Calculated properties

Within r2SCAN, a V_O–H pair near the monoclinic HfO$_2$(001)/amorphous SiO$_2$ heterointerface (2.5 Å into the monoclinic HfO2 from interface 1) (remark: one site in one model; a metastable level in HSE06; the passivant doesn't stay bonded at the defect; a nearby site is lower; a lower state of another sort isn't counted; its depth differs with its charge; the same calculation in HSE06 missed its lab check) is found to have a Fermi level above the monoclinic HfO$_2$ VBM at which charge states +2 and +1 have equal formation energy of 1.24 eV.